DFT results

Compound, Symmetry, Case, Functional, Remark, log10 of the equilibrium association constant K = [XY]/([X][Y]) in dilute solution at 100 °C (pair and free-solute concentrations per host atom), log10 of the equilibrium association constant K = [XY]/([X][Y]) in dilute solution at 400 °C (pair and free-solute concentrations per host atom)
cubic molybdenum (Mo), Im-3m, "pair of substitutional titanium (replacing molybdenum) and interstitial hydrogen atoms, 108-site supercell", RPBE on rescaled r2SCAN geometries, "not checked against measurements; only an order of magnitude, with no vibrational entropy", 3.5, 2.3
cubic copper (Cu), Fm-3m, "pair of substitutional titanium (replacing copper) and interstitial hydrogen atoms, 108-site supercell", RPBE on rescaled r2SCAN geometries, "not checked against measurements; only an order of magnitude, with no vibrational entropy", 2.7, 2.1